Simulation summary

Pt adatom on free-standing 1L 1H-MoTe2 with one V_Mo point defect, where it lands
functional: r²SCAN+rVV10
remark: this method missed its lab check
distance from the sheet's mid-plane: 0.00 Å

amorphous In-Ga-Zn-O (In:Ga:Zn = 1:3:6), O atom (neighbours Zn at 1.93 Å (which has 3 O), Zn at 1.95 Å (4 O), Zn at 2.00 Å (4 O), Zn at 2.00 Å (5 O); 2.51 Å from the defect) at interstitial H (charge 0; as H on metal; nearest metals Zn at 1.7 Å, Zn at 1.7 Å, Ga at 2.8 Å, Zn at 2.8 Å and Zn at 3.1 Å)
functional: LAK on r²SCAN geometries
remark: a learned potential made the glass; the structure isn't a minimum in HSE06; this form is never the stable one in HSE06
net s spin on the atom (in its PAW sphere): 0.003 electrons
net p spin on the atom (in its PAW sphere): 0.095 electrons

activated complex for carbon diffusion into the (110) face of molybdenum, 1.8 C atoms/nm², between its most stable site on the surface and that up to 2.15 Å deep
functional: rev-vdW-DF2
largest displacement of a host atom: 0.44 Å
strain energy of the host lattice: 1.32 eV

4H-SiC(0001), with one H on each top Si atom, after adsorbing 6.1 O per nm², 0.98 nm² cell
functional: HSE06//r²SCAN+rVV10
remark: a rebuilt layer, which a real surface needn't reach; on the hexagonally stacked one of this polytype's two terraces; r2SCAN+rVV10 missed its lab check on level shifts; this coverage is unstable against its neighbours, or a lower structure was missed
shift of the vacuum level from the unmodified surface (against the potential deep in the slab): -2.07 eV

gaseous MoO(OC6H5)F3
functional: ωB97X-D3(BJ)
dipole moment: 4.13 D

ZrSi in Cmcm, off-center O on Si's site
functional: RPBE
remark: not checked against measurements
formation energy relative to that of O's most stable site (extreme Zr-rich limit, where a native defect costs no energy): 0.00 eV
formation energy relative to that of O's most stable site (extreme Si-rich limit, where a native defect costs no energy): 1.46 eV
formation energy relative to that of O's most stable site (chemical potentials midway between their two extremes): 0.00 eV

bare Ru(0001), reaction HfCpCl3 → Hf(C5H5)Cl2* + Cl* (HfCpCl3 = trichloro(cyclopentadienyl)hafnium) at a full inhibitor layer of bis(dimethylamino)dimethylsilane (bound by SiMe2(NMe2)2 → SiC6H17N2* + ½ H2; 1.9 per nm²), 1.57 nm² cell, gas at 10 Pa
functional: transition-state theory on optB88-vdW//r²SCAN+rVV10
remark: not checked against measurements; from a constrained structure, not a true saddle; the inhibitors move aside, over an unknown barrier; the top may be a constrained point on the way into the layer; with estimated vibrations
log10 of the net rate per site in s⁻¹, ignoring competing reactions (150 °C): -8.1
log10 of the net rate per site in s⁻¹, ignoring competing reactions (250 °C): -6.9
log10 of the net rate per site in s⁻¹, ignoring competing reactions (350 °C): -6.9

hydroxylated (101) face of α-cristobalite SiO2 with 4.9 OH nm⁻² present as single silanols, band of the Mo-O stretch of O bonded to Mo and Si (mixed with the Si-O stretch of O bonded to Mo and Si; one mode per cell) at the reacting site after the step O-MoCl4* + H2O + H2O → O-MoCl3(OH)* + HCl + H2O (earlier: MoCl5 binds at O-H and loses Cl as HCl), 1.6 nm² cell
functional: DFT (PBEsol)
remark: the product may have lower forms
mean length of the stretching bonds: 1.797 Å

surface reaction SiF2CH3(a) → SiFCH3(a) + F(a) over NbSi2(10-12)
functional: non-spin-polarized r²SCAN+rVV10//rev-vdW-DF2 in VASP
remark: the same calculation in rev-vdW-DF2 missed its lab check; these minima needn't be the lowest
forward barrier from the local minimum just before the transition state: 0.083 eV
reverse barrier from the local minimum just after the transition state: 0.075 eV

Si-I, H interstitial paired with a substitutional C atom, net spin 1 μB at charge 0 and 0 μB at charge -1
functional: HISS + one-dimensional multiphonon theory with HSE06 coupling
remark: such values missed their lab check badly, and real capture can be far faster
direct multiphonon capture cross-section at 300 K (electron capture at charge 0): 8.3e-15 cm²

interstitial H at the coincidence interface of RuAl(110) with N-terminated TiN(111), one solute atom per 1.64 nm², matched at 13:21 surface cells, rotated by 11.3°, TiN strained by 1.7% and -1.2%
functional: DFT (r2SCAN)
remark: this method missed its lab check; an idealized interface, with no sites tried inside the TiN; the host has moments that may be an artifact
Rice-Wang change in the work of separation per solute atom (negative if embrittling) (solute on the TiN fracture surface): -1.43 eV
change in the work of separation per area (solute on the TiN fracture surface): -0.14 J/m²

isolated neutral F–Fe atom pair, lowest electronic state found, positive if the Fe end is positive
functional: scalar-relativistic r²SCAN
dipole moment (0.4 Å apart): 1.42 D
dipole moment (0.45 Å apart): 0.73 D
dipole moment (0.5 Å apart): 0.19 D
dipole moment (0.6 Å apart): -0.80 D
dipole moment (0.7 Å apart): -1.58 D
dipole moment (0.8 Å apart): -2.07 D

a-ZrO2/a-Al2O3 interface with a nearby oxygen vacancy, 4.1 Å into the amorphous ZrO2 from interface 2, at a site bonded to 3 Zr
functional: hybrid DFT (HSE06)
remark: one site in one model; a metastable level; the glass itself may hold the carrier; not converged with the cell's size; this method missed its lab check
transition level above valence band of amorphous ZrO2 (+1/0): 4.29 eV
transition level below conduction band of amorphous ZrO2 (+1/0): 0.78 eV
transition level above valence band of amorphous Al2O3 (+1/0): 3.91 eV
transition level below conduction band of amorphous Al2O3 (+1/0): 1.53 eV

reaction [Al(H2O)6]³⁺ ⇌ [Al(OH)(H2O)5]²⁺ + H⁺ in aqueous solution
functional: ωB97M-V/SMD//B3LYP-D4 with no outer waters and a literature proton hydration energy
remark: this method missed its lab check; the method's mean absolute error on like measurements is 4.1 log units
pKa at 25 °C: -2.9
standard Gibbs energy of reaction at 25 °C: -16.5 kJ/mol

surface reaction HCN_ads → CH_ads + N_ads on C54-type TiSi2(131) terminated by both Si and Ti atoms (axis convention a < b < c)
functional: RPBE//rev-vdW-DF2
energy of the transition state relative to the gas-phase reactant: -0.64 eV

[TiO(C2H3O2)(OH)2(H2O)2]⁻ in aqueous solution, distorted octahedral, singlet, ligand bound by 1 carboxyl O; ligand, in any protonation state: acetate
functional: ωB97M-V/SMD//B3LYP-D4 with no outer waters
Wiberg bond order from Ti to the ligand's carboxyl O: 0.37
Wiberg bond order from Ti to oxo: 1.82
lowest Wiberg bond order from Ti to hydroxide: 0.72
highest Wiberg bond order from Ti to hydroxide: 0.76
lowest Wiberg bond order from Ti to water: 0.11
highest Wiberg bond order from Ti to water: 0.25

an isolated pair of neutral N and Sc atoms, lowest electronic state found, relative to the separate atoms
functional: scalar-relativistic r²SCAN
remark: not checked against measurements
interaction energy (0.9 Å apart): 34.89 eV
interaction energy (1 Å apart): 18.26 eV
interaction energy (1.1 Å apart): 8.706 eV
interaction energy (1.2 Å apart): 2.977 eV
interaction energy (1.3 Å apart): -0.558 eV
interaction energy (1.4 Å apart): -2.694 eV

Ta in Im-3m, Mg–vacancy pair moving on the Ta sublattice, path: the lowest for long-range travel
functional: DFT (r2SCAN)
remark: a rival form or path lies close; the same calculation in PBEsol missed its lab check
lowest principal value of the saddle's elastic dipole less the ground state's orientation average (positive if it expands the crystal): -3.3 eV
middle principal value of the saddle's elastic dipole less the ground state's orientation average (positive if it expands the crystal): 1.5 eV
highest principal value of the saddle's elastic dipole less the ground state's orientation average (positive if it expands the crystal): 3.3 eV

H_i in a-In-Zn-O (In:Zn = 1:3), 153-atom sample no. 6
functional: DD-PBE0
remark: a learned potential made the glass; the activation energy is too high, to judge by measurements
long-range migration barrier from the deepest site (charge +1): 1.55 eV

periclase (MgO), Pt interstitial
functional: r²SCAN with HSE06 band edges
remark: a lower state may be missing; the guest may have taken a host atom's site; spin-orbit coupling matters here, and is left out; less sure for a partly filled d or f shell; an unsure finite-size correction; the host's gap may be too narrow
transition level above valence band (+4/+2): 0.80 eV
transition level below conduction band (+4/+2): 5.74 eV

AlN (wurtzite), Mg content 16.7% and Ta content 8.33% of cation sites, (0001) film at 0% biaxial strain, one quasi-random Al36Mg8Ta4N48 cell, uniform polarization reversal through the layered hexagonal structure
functional: HSE06 on r²SCAN+rVV10 geometries
calculated band gap (at the transition state): 1.48 eV

amorphous In-Ga-Zn-O (In:Ga:Zn = 3:1:2), O atom (bonded to 2 In and 2 Zn; 3.99 Å from the defect) at an O vacancy (charge 0; the missing O was bonded to 2 In and 1 Ga; nearest metals In at 1.7 Å, In at 1.9 Å, Ga at 2.3 Å, In at 3.3 Å and In at 3.7 Å)
functional: DFT (r2SCAN)
remark: such values missed their lab check; a learned potential made the glass; it may ionize in a larger cell; the sign means little, as η is near 1
quadrupole coupling C_Q of ¹⁷O: 1.99 MHz
field-gradient asymmetry η: 0.97

orthorhombic antipolar ZrO2 (space group No. 61, Pbca) containing yttrium on 6.25% of its cation sites and charge-balancing oxygen vacancies on 1.56% of its O sites, clamped to the polar phase's (111) plane at +1% biaxial strain, in its own lowest orientation, one quasi-random Zr30Y2O63 cell
functional: HSE06 on r²SCAN+rVV10 geometries
remark: not checked against measurements
energy relative to the polar Pca21 film: -0.5 meV per formula unit

monoclinic ZrO2 in P21/c, vacancy of O next to interstitial H, charge -2, spin 1/2, on the O site with 4 Zr at a mean 2.21 Å, about C1 symmetry, nucleus: Zr with 1 H at 2.07 Å and 6 O at 2.07 to 2.31 Å, 3.27 Å from the atom with the most spin
functional: PBEsol on HSE06 geometries
net spin on the atom (in its Voronoi cell): 0.100 electrons